Calculations on P at the Σ7 (321)[-111] symmetric tilt grain boundary in fcc Rh (one solute atom per 0.81 nm²) with r2SCAN (remark: not checked against measurements; the host has moments that may be an artifact) yield a ΔE_seg,FS from substitutional bulk Rh, minimum-energy site on either fracture surface, negative if bound of -2.56 eV.